Simulation summary

We ran r²SCAN+SOC on tetragonal ZrNi6Al (space group P4/mmm) and found that its calculated band gap Eg is 0.00 eV.
In the lab, TlGaTe2 (I4/mcm) shows a band gap of 1.2 eV (indirect). When TlGaTe2 (space group P3m1) is calculated with HSE06, the calculated band gap Eg is 0.33 eV.
We ran PBEsol+SOC on Ta2V2WFe (space group P4mm) and found that its calculated band gap Eg is 0.00 eV.
We ran HSE06 on LiZrIrPb (space group F-43m) and found that its calculated minimum direct band gap is 2.539 eV, its hole eff. mass (directional harmonic avg.) is 0.568 m_e, its G_VRH is 69.21 GPa, its Young's modulus E in the Hill approximation is 179.2 GPa, its elastic constant C11 is 206.7 GPa and its elastic constant C12 is 114.8 GPa.
When CdHgSTe (space group Pmm2) (-0.8% biaxial strain in the (001) plane) is calculated with WC, the strain energy is 0.477 meV/atom and the average in-plane normal stress (+ tensile, − compressive) is -0.321 GPa.
We ran r2SCAN on monoclinic NiPd5Ag2 (space group P2/m) (lattice fixed to that of Pd5PtAg2) (remark: without LO-TO splitting) and found that its top zone-centre optical mode is 214 cm-1.
When CuPt-ordered InAlP2 (at 2 GPa) is calculated with r2SCAN, the cell length a is 3.985 Å, the lattice constant c is 19.57 Å, the density ρ is 3.771 g cm⁻³, the average nearest-neighbor distance ⟨dNN⟩ is 2.392 Å, the shortest P–neighbor distance in the first coordination shell is 2.337 Å and the longest P–X distance (X = first-shell neighbor) is 2.536 Å.
We ran PET-OMat-S (machine-learned potential) on orthorhombic SrCaIr4Ge4 (space group Cmmm) (+1% isotropic strain within the (001) plane) and found that its mean atomic volume is 19.2 Å^3/atom.
We ran vdW-DF3-opt1 on MgZnTl2F6 (space group Fm-3m) and found that its calculated minimum direct band gap is 3.982 eV.
We ran PET-MAD-S 1.6 (machine-learned potential) on tetragonal In2GaAl2As5 (space group I-4m2) and found that its elastic constant C44 is 43.93 GPa, its ν_VRH is 0.271, its Vickers hardness (empirical model) is 5.058 GPa, its longitudinal sound speed in the polycrystalline material is 4.693 km/s, its shear sound speed (polycrystalline) is 2.632 km/s and its θD from elastic constants is 298.2 K.
We ran LDA on TaNbC (space group Cm) (remark: doubtful: it includes the strain energy of another functional's geometry) and found that its ΔE_mix vs. P-31m Nb2C and P-31m Ta2C is -1.208 meV/atom.
We ran rVV10 on W3MoSe2Te6 (space group P3m1) and found that its calculated minimum direct band gap is 0.319 eV.
When Zn2GaAl3O8 (space group R-3m) (+1.2% biaxial strain in the (0001) plane) is calculated with r2SCAN, the cell length a is 5.805 Å, the lattice constant c is 14.11 Å, the density ρ is 4.952 g cm⁻³, the average nearest-neighbor distance ⟨dNN⟩ is 1.935 Å, the shortest Zn–neighbor distance in the first coordination shell is 1.966 Å and the longest Zn–X distance (X = first-shell neighbor) is 1.968 Å.
We ran PBEsol on monoclinic PbSn2ZnSe2S2 (space group Cm) and found that its calculated band gap Eg is 0.60 eV.
We ran r2SCAN on CaCu2SiS4 (space group I-42m) (remark: without LO-TO splitting) and found that its top zone-centre optical mode is 515 cm-1.
We ran AM05 on tetragonal Pb5S4Se (space group I4/mmm) and found that its E_form is -0.51 eV atom⁻¹.